Calculated properties

Zr2Zn2In (No. 127), no spin | DFT-r2SCAN | ρ_calc 7.45 g cm⁻³ | cohesive energy (E_coh) 3.73 eV atom⁻¹ | density of states at the Fermi level 0.539 per eV per atom